Calculated properties

With r2SCAN+rVV10, we obtain for tetragonal TlBiO₂ (thallium bismuth oxide) (I-4) a formation energy per atom of -1.0 eV atom⁻¹.
Calculations on Ge(111) terminated with 2/3 CH₃ and 1/3 H under −0.5% strain with PBEsol (remark: counted from the hydrogen-terminated face) yield an induced surface stress Δσs of 0.0496 N/m.
Calculations on zircon-type ZrSiO₄ with HSE06 yield a calculated smallest direct gap of 6.73 eV.
Calculations on TiN: the TiN(001) surface with 2 Al added and 1 N removed, structure 2d5180 with PBEsol yield an energy referenced to the starting point of 2.24 eV.